Within HSE06-D3(BJ)//r2SCAN+rVV10, the reaction AlCl3(g) → AlCl2* + Cl* (dissociative adsorption) at two bonded surface atoms (bare Ge and bare Ge) on otherwise H-covered Ge(110) (1.36 nm² cell) (remark: r2SCAN+rVV10 missed its lab check on barriers) is found to have an activation energy with respect to the adsorbed reactant of 0.21 eV, an energy of the transition state above the separated reactants of -1.58 eV and an Ea,rev of 0.01 eV.
Within HSE06-D3(BJ)//r2SCAN+rVV10 with a ωB97M-V cluster correction, the etch step (*O)Si(OH)3 + H2O(g) → *OH + Si(OH)4(g) (H2O breaking the last Si-O back bond; once the site has reacted with 2 H2O) on α-cristobalite SiO₂(101) at 4.9 NH₂/nm² (periodic slab with a lateral area of 1.63 nm²) (remark: r2SCAN+rVV10 missed its lab check on barriers; a lower path may exist; the surface is metastable, as it has a lower form) is found to have a reaction barrier measured from the adsorbed initial state of 1.79 eV, a ΔETS vs. isolated reactants of 1.15 eV and a ΔE‡_rev (adsorbed products → TS) of 1.76 eV.
The ligand transfer F* + Si(CH3)3(NMe2) → NMe2* + SiF(CH3)3, which hands NMe2 to the added Zr atom (originally bonded to 6 F) on β-ZrF₄(100) plus one ZrF₄ formula unit (lateral cell area of 1.54 nm²) was studied in RPBE//r2SCAN+rVV10 (remark: r2SCAN+rVV10 missed its lab check on barriers; a lower path may exist), where its reaction barrier with respect to the adsorbed reactant equals 1.12 eV, its ΔETS (relative to the separated reactants) equals 0.96 eV, its barrier for the reverse step, starting from the adsorbed products equals 1.04 eV and its highest overall barrier between any state and a later state, with the desorption step counted equals 1.12 eV.
The reaction H* + H* → H2(g) (recombinative desorption; both atoms leave one Si atom) with both atoms from the first of two neighbouring top atoms that aren't dimerised (SiH-H and SiH-H) on H-terminated Si(001)-(2×1) under +3.0% in-plane strain (2.51 nm² slab cell) was studied in HSE06-D3(BJ)//r2SCAN+rVV10 (remark: r2SCAN+rVV10 missed its lab check on barriers; the saddle may be that of another motion), where its forward barrier, highest climb from a minimum to a saddle point equals 2.00 eV and its E_rev‡, largest minimum-to-saddle rise equals 0.15 eV.